## clean C54 TiSi2(001) surface, surface Ti atom (bonded to 8 Si, and to C and Ru of the adsorbate; level with the adsorbate-free surface's top heavy atom; one of 2 alike) beside intact adsorbed RuCp2, θ = 0.64 nm⁻²
RPBE ΔSCF on r²SCAN+rVV10 geometries results
remark: its lab check passed, but had no case like this; the thin slab distorts; the surface is metastable, as it has a lower form; partly dissociated, with a bond stretched by over 18%; a bond of the surface opens
Ti 2p3/2 CLS relative to the substrate component: 0.60 eV

## Zn/O co-substituted B1-AlN (Zn on 4.17% of cation sites, O on 4.17% of anion sites), fully relaxed, single Al46Zn2N46O2 SQS
r²SCAN+rVV10 results
effective coordination number of O: 5.6
mean bond length around O: 2.063 Å

## V_O near the interface of amorphous Al2O3 deposited on monolayer WSe2, z = 2.1 Å into a-Al2O3 (z = 0 at interface 2), bonding neighbors: 3 Al
HSE06+D3(BJ) results
remark: one site in one model; not converged with the cell's size; a lower structure may be missing; this method missed its lab check
E_t − E_V (+2/0, ML WSe2): 0.12 eV
E_C − ε(+2/0) for monolayer WSe2: 1.63 eV
+2/0 CTL referenced to the VBM of amorphous Al2O3: 2.37 eV
trap depth below the conduction band of amorphous Al2O3, +2/0 transition: 3.07 eV

## reaction Ti(CH3)2Cp2* → Ti(CH3)2(Cp)* + (Cp)* on Si/Ti-terminated Ti5Si3(0001)
r²SCAN+rVV10//rev-vdW-DF2 results
remark: this method puts whole depositions too far uphill; run without spin, with rev-vdW-DF2's change with spin added; the program warned about an electronic state
reaction energy for separately adsorbed reactants and products: -2.44 eV

## O-site F in amorphous Ga-Zn mixed oxide ([Ga]:[Zn] = 1:2), O site, host d(O–Zn) = 1.95, 1.97, 2.00, 2.02 Å, E_F = E_CBM, μ = ½E(F2) and ½E(O2)
HSE06 results
remark: a learned potential made the glass; not checked against measurements; one site in one model; includes a lasting rearrangement of the glass
energy required to form the defect in charge state +1: -1.23 eV

## clean RuAl(110) surface, surface Ru atom (bonded to 6 Al and 4 Ru, and to 2 C and Co of the adsorbate; 0.2 Å above the adsorbate-free surface's top heavy atom; one of 2 alike) beside intact adsorbed CoCp2, θ = 1.00 nm⁻²
r²SCAN+rVV10 results
remark: partly dissociated, with a bond stretched by over 18%; may be in another magnetic state; at best metastable, as a reacted form is lower
shortest Ru–Al bond: 2.58 Å
max. Ru-Al bond distance: 2.75 Å
minimum bond distance r_min(Ru–Ru): 2.92 Å
max. Ru-Ru bond distance: 3.15 Å
smallest r(Ru–C) to the adsorbed species: 2.18 Å
maximum bond length r_max(Ru–C_ads): 2.53 Å

## W2C [P-31m], Be in solid solution, element-rich limits at μ_i = μ_i(pure element) or where a vacancy formation energy reaches zero, other compounds neglected
PBEsol on r²SCAN geometries results
remark: not checked against measurements
equilibrium activation energy for diffusion by the interstitial mechanism, relative to its most stable site (W-rich limit): 2.93 eV
equilibrium activation energy for diffusion by the interstitial mechanism, relative to its most stable site (C-rich limit): 3.03 eV

## amorphous SiO2 surface with 4.1 OH nm⁻², etch step (*O)SiF3 + HF(g) + NH3(g) → *OH + NH3(g) + SiF4(g) (HF breaking the last Si-O back bond, with NH3 as the proton's relay; once the site has reacted with 2 HF), site with one Si atom initially bonded to three F (1.57, 1.57, 1.57 Å) and one O (1.59 Å), 1.45 nm² surface cell
r²SCAN+rVV10 results
remark: a proton is already shared or passed in the adsorbed state; a structure isn't fully relaxed; one patch of a glass that a learned potential made; one site of one small amorphous model; the surface is metastable, as it has a lower form
ZPE correction to the coadsorption energy of the two reactant molecules before reaction: 0.21 eV

## the aqueous cleavage of the Ga-O bond of GaCl2(H2O)-OGa(OH)2(H2O) (a cluster model of Ga2O3) by F⁻, 3 further explicit waters, etchant at 1 mol/L, a path on which the metal first binds the new group
B3LYP-D4/C-PCM results
remark: this method missed its lab check; the metal has fewer neighbors than in many solids, so may react far more easily than its film; the metal may hold too few waters; ωB97M-V's barriers on metals are below measured ones; forms with a further bridge, which can be much lower, were left out
free energy rise between the two structures that determine the ωB97M-V barrier (25 °C): 32.7 kJ/mol

## aqueous conversion of [Hf(C2H3O2)2(OH)3(H2O)]⁻ (pentagonal bipyramidal, singlet, ligand bound by 3 carboxyl O) to [Hf(C2H3O2)2(OH)3]⁻ (pentagonal bipyramidal, singlet, ligand bound by 4 carboxyl O), balanced by liquid water; ligand, in any protonation state: acetate
r²SCAN-D4/SMD//B3LYP-D4 with no outer waters results
remark: not checked against measurements
ΔG°(25 °C): -6.5 kJ/mol

## amorphous In-Ga-Zn-O (In:Ga:Zn = 3:1:1), In atom (bonded to 5 O and 1 H; to 5 O without the defect; 2.18 Å from the defect) at interstitial H (charge -1; as H on metal; nearest metals In at 1.8 Å, In at 2.2 Å, In at 2.8 Å, Ga at 3.6 Å and In at 3.6 Å)
r2SCAN results
remark: such values missed their lab check, which had only other elements; a learned potential made the glass; the structure isn't a minimum in HSE06; usually not the lowest form at this charge; includes a lasting rearrangement of the glass
C_Q (e²qQ/h) of ¹¹⁵In: -262 MHz
electric field gradient asymmetry parameter: 0.34

## lone Bi adatom at a step of V(110) whose edge runs along a close-packed row
PBEsol results
remark: the adatom is metastable, as it's lower once it enters or rearranges the surface
d_NN(V) at the step foot: 2.76 Å
net Bader charge at the bottom of the step: -0.59 e
Hirshfeld spin moment, absolute value, at the step's foot: 0.00 Bohr magnetons

## hydroxylated bixbyite In2O3(111), with 3.4 bridging OH per nm², surface In atom (bonded to 5 O, and to N of the adsorbate; 1.3 Å below the adsorbate-free surface's top heavy atom) beside the adsorbed product of the step O-H* + SiH2(NEt2)2 → O-SiH2(NEt2)* + HNEt2, coverage 0.56 per nm²
PBEsol ΔSCF on r²SCAN+rVV10 geometries results
remark: its lab check passed, but had no case like this; its calibration, in a metal, may not carry over; the product may have lower forms
In 3d5/2 binding energy (referenced to the vacuum level of the adsorbate-free surface, calibrated to one measured line): 448.36 eV

## bixbyite Sc2O3, Ce_Sc, Wyckoff site 8a, coordination number 6 with O ligands, mean distance 2.12 Å, each chemical potential equal to the energy per atom of the pure element
rev-vdW-DF2 with HSE06 band edges results
remark: not checked against measurements
midgap formation energy: 0.97 eV
favored charge state for the Fermi level at the gap center: 1 e

## monoclinic HfO2 [P2_1/c], C_O–Si_Hf complex, O site type: 4 × Hf at mean 2.20 Å, spin polarization 1 μB at q = -1 and 0 μB at q = -2
HISS results
remark: one charge is never the lowest (negative U); the host also self-traps holes; such values missed their lab check
E_em for hole capture at q = -2 (vertical, if radiative): 2.95 eV
vertical photoionization energy for hole emission from charge state -1: 5.25 eV

## amorphous In-Ga oxide (In:Ga = 1:5), Ga atom (bonded to 4 O; 3.42 Å from the defect) at interstitial H (charge -1; as a hydroxyl; nearest metals Ga at 2.4 Å, In at 2.6 Å, Ga at 2.6 Å, Ga at 2.9 Å and In at 3.2 Å)
r2SCAN results
remark: such values missed their lab check; a learned potential made the glass; metals trap two of the electrons, and in HSE06 such forms are almost never as stable as charge +1; includes a lasting rearrangement of the glass
⁷¹Ga NMR quadrupolar coupling parameter C_Q: -9.7 MHz
electric field gradient asymmetry parameter: 0.56

## clean (11-20)-oriented AlN surface, reaction GaCl3(g) → GaCl2* + Cl* (dissociative adsorption; GaCl2 goes to the Al atom and Cl to the N atom) at two bonded surface atoms (bare Al and bare N), computational cell spanning 1.07 nm^2
RPBE//r²SCAN+rVV10 results
remark: r2SCAN+rVV10 missed its lab check on barriers
forward barrier from the adsorbed state: 2.73 eV
E(TS) − E(separated reactants): 0.73 eV

## 3C-SiC [F-43m], N_i, N↑ − N↓ equivalent to 0 μB at q = +1 and 1 μB at q = 0
HSE06 results
remark: the spin is unsure
mass-weighted structural difference ΔQ = (Σ m_i ΔR_i²)^½ between charge states +1 and 0: 0.88 amu^½ Å
maximum displacement of any atom between the q = +1 and q = 0 geometries: 0.07 Å

## HF/HCl-driven aqueous cleavage of the Si-O bond in the SiO_xN_y model cluster Si(NH2)3-OSiH3, associative reaction path, 1 M etchant as a preformed complex, 3 added explicit waters
PBE0-D3(BJ)/SMD//B3LYP-D4 results
remark: this method missed its lab check; probably overstates the barrier, as another protonated group would leave first
Gibbs free energy barrier at 25 °C (largest rise from the reactants or any preceding minimum, including off-path minima): 99.7 kJ/mol
log10 of the Eyring rate constant per bond (s⁻¹) at 25 °C and 1 M preassociated etchant: -4.7

## Ru(EtCp)(dmpd) adsorbed on Ru(0001) precovered with 7.5 CO per nm², 1.59 nm² cell, dmpd: 2,4-dimethylpentadienyl
RPBE//rev-vdW-DF2 results
remark: the same calculation in rev-vdW-DF2 missed its lab check on clean surfaces
E_ads (negative if bound): 2.11 eV
shift in adsorption energy vs. the clean surface (positive if weaker): 1.48 eV

## ZnInGaO4 [R3m], Na_Ga
HSE06 results
Na off-site displacement, q = 0: 0.05 Å

## bilayer of WSiGeN4 (N-Si-N-W-N-Ge-N from the bottom) on WSi2N4 in AbBcBbA AbBcBbA stacking, sites labeled bottom to top, uppercase for anions and lowercase for cations, strained to the same lattice parameter
r²SCAN+rVV10 results
remark: not checked against measurements
energy relative to AbBcBbA BcCaCcB stacking: 67.52 meV per unit cell
interlayer distance between facing atomic planes: 3.496 Å
electrostatic potential step Δφ across the slab (vacuum above minus below): -554.3 mV

## F on Sb's site in free-standing monolayer antimonene (buckled honeycomb)
dielectric-dependent range-separated hybrid r²SCAN results
favoured charge state q for E_F in the middle of the gap: 0.00 e
highest accessible stable charge state q: 0.00 e
minimum stable defect charge q_min: -1 e

## W on Zn's site with added H near the interface of amorphous Al2O3 on amorphous InGaZn4O7, 0.0 Å into the amorphous Al2O3 from interface 1
HSE06 results
remark: one site in one model; the passivant doesn't stay bonded at the defect; its depth differs with its charge; not checked against measurements
binding energy with respect to atomic H (positive = exothermic binding), q = +4 → +4: 2.68 eV
binding energy with respect to atomic H (positive = exothermic binding), q = +3 → +3: 2.38 eV
binding energy with respect to atomic H (positive = exothermic binding), q = +1 → +1: 1.61 eV
H binding energy with E_F at the valence band edge of a-InGaZn4O7 (free-atom reference, positive = bound): 4.50 eV
E_bind of H (isolated-atom reference, positive = stable against loss of the atom), E_F at mid-gap of amorphous InGaZn4O7: 3.26 eV
hydrogen binding energy (positive when bound, relative to the free atom) for E_F at the bottom of the conduction band of amorphous InGaZn4O7: 2.38 eV

## one F atom on unsupported monolayer graphene containing a six-atom ring vacancy with substitutional N at its 6 edge sites, at the transition state for permeation
rev-vdW-DF2 on r²SCAN+rVV10 geometries results
magnetic moment from the integrated net spin density: 0.98 Bohr magnetons

## amorphous Ga-Zn oxide (Ga:Zn = 1:1), Zn atom (bonded to 4 O; 3.46 Å from the defect) at an O vacancy (charge 0; the missing O was bonded to 2 Ga and 1 Zn; nearest metals Ga at 1.2 Å, Ga at 1.6 Å, Zn at 2.1 Å, Zn at 2.8 Å and Ga at 3.2 Å)
LAK on r²SCAN geometries results
remark: such values missed their lab check; a learned potential made the glass
⁶⁷Zn NQCC (C_Q): -28.5 MHz

## amorphous In-Ga-O with In:Ga = 1:2, Ga atom (bonded to 4 O; 1.73 Å from the defect) at an O vacancy (charge +2; the missing O was bonded to 1 In and 2 Ga; nearest metals Ga at 1.7 Å, Ga at 2.0 Å, In at 2.5 Å, Ga at 3.0 Å and Ga at 3.0 Å)
r2SCAN results
remark: such values missed their lab check; a learned potential made the glass
⁷¹Ga NMR quadrupolar coupling parameter C_Q: 12.7 MHz
electric field gradient asymmetry parameter: 0.76

## amorphous In-Ga-Zn-O (In:Ga:Zn = 2:1:2), Ga atom (bonded to 5 O; 3.56 Å from the defect) at an O vacancy (charge +2; the missing O was bonded to 3 In and 1 Zn; nearest metals Zn at 2.0 Å, In at 2.2 Å, In at 2.6 Å, Zn at 2.8 Å and In at 3.2 Å)
LAK on r²SCAN geometries results
remark: such values missed their lab check; a learned potential made the glass
⁷¹Ga NMR quadrupolar coupling parameter C_Q: -15.3 MHz

## clean TiN(100) surface, F atom (bonded to Ta, and to Ti of the surface; one of 4 alike) of intact adsorbed TaF5, θ = 0.86 nm⁻²
r²SCAN+rVV10 results
interatomic distance between bonded F and Ta atoms: 1.97 Å
length of the F-Ti bond to the substrate: 2.18 Å
Δz above the uppermost heavy atom of the adsorbate-free surface: 2.1 Å

## gaseous W(CH3)5Cl
ωB97X-D3(BJ) results
dipole moment: 1.70 D

## an Al vacancy near the interface of pseudomorphic Al0.25Ga0.75N on GaN(0001), 1.0 Å into the Al0.25Ga0.75N from interface 2, the N face, (000-1), of GaN against Al0.25Ga0.75N, at a site bonded to 4 N
HISS results
remark: one site in one model; the defect moves or rebonds away from this site; a broken-symmetry spin state; the same calculation in HSE06 missed its lab check
effective correlation energy U for defect charge q = +2: -1.27 eV
effective correlation energy U for defect charge q = +1: 1.13 eV

## bare Mo(110), band of the rock of CH3 bonded to N (the 2nd highest in wavenumber of 4 such; one mode per cell) at the reacting site before the step NMe2* → MeN=CH2* + H* (earlier: NMe2 is adsorbed alone), 1.1 nm² cell
rev-vdW-DF2 results
remark: such values missed their lab check in r2SCAN+rVV10
harmonic normal-mode frequency: 1089 1/cm